DD-r2SCAN predicts that interstitial W in monoclinic HfO2 (P21/c) (net spin 1 μB at charge +5 and 0 μB at charge +4) (remark: the spin is unsure; an unsure charge correction; the host also self-traps holes; such values missed their lab check) has a vertical transition energy for radiative hole capture, initial charge state +4 of 1.46 eV and a vertical valence-band-to-defect transition energy, initial charge +5 of 3.20 eV.
r2SCAN on r2SCAN+rVV10 geometries gives intact adsorbed acetone on bare cubic TaN(100), distorted (coverage 0.65 per nm²) (remark: the thin slab distorts; the surface is metastable, as it has a lower form) a work function Φ of the adsorbate/substrate system of 3.49 eV.
DFT (r2SCAN) predicts that the Cu_Mo + H_i defect complex in Mo (Im-3m, cubic) (supercell of 108 sites, pair distance 2.79 Å, 2 shared host neighbours, H with 4 neighbouring Mo) has a nearest H–Mo separation of 1.82 Å.
DFT (r2SCAN) gives Al3Nb (I4/mmm, tetragonal) (D0₂₂, (110)[1-10] shear, other stress components relaxed) a normal strain εn across the shear plane at γ = 1.4% of 0.0 %, a normal strain εn across the shear plane at γ = 3.5% of 0.0 %, a normal strain εn across the shear plane at γ = 7% of 0.0 %, a normal strain εn across the shear plane at γ = 10.5% of -0.1 %, a normal strain εn across the shear plane at γ = 14% of -0.1 % and a normal strain εn across the shear plane at γ = 17.5% of -0.3 %.